DFT (r2SCAN) predicts that KLi₂Ag₂NBr₂ (R3̄m, rhombohedral) (remark: doubtful: the cell and its end members may not have kept one structure) has an E_mix (ref. KLi₄NBr₂ and KAg₄NBr₂, both R3̄m) of 43.03 meV/atom.